First-principles data

Q: What does PBEsol give for Hf2ZrTi3Sn3 (#38)?
A: The electronic density of states near the Fermi level (within about 0.4 eV) is 0.715 states/eV per atom and the ZrTiSn–HfTiSn mixing energy (P-62m endmembers as reference) is 0.154 meV per atom.